Calculations on tetragonal CsAuCl3 perovskite with HSE06 + SOC yield an intrinsic σ/τ along the a axis at 600 K of 0.0033 ×10¹⁸ per Ω m s, an intrinsic σ/τ along the a axis at 900 K of 0.11 ×10¹⁸ per Ω m s, a ratio of c-axis electrical conductivity to relaxation time at 600 K without doping of 0.00027 ×10¹⁸ per Ω m s and a ratio of c-axis electrical conductivity to relaxation time at 900 K without doping of 0.0088 ×10¹⁸ per Ω m s.

Calculations on Sc2CoSi2 [C2/m, monoclinic] with r2SCAN yield an average phonon frequency of the Sc atoms of 209 cm-1, an average phonon frequency of the Co atoms of 202 cm-1 and an average phonon frequency of the Si atoms of 309 cm-1.